Simulation summary

| Crystal | Space group | Theory | ρ_calc [g cm⁻³] | E_compound − E_competing phases [meV/atom] | Cohesive energy (E_coh) [eV per atom] | DOS at the Fermi level [per eV per atom] |
|---|---|---|---|---|---|---|
| Ta5Ni2Ge3 | C2/m | r2SCAN | 13.71 | 134 | 6.36 | 0.61 |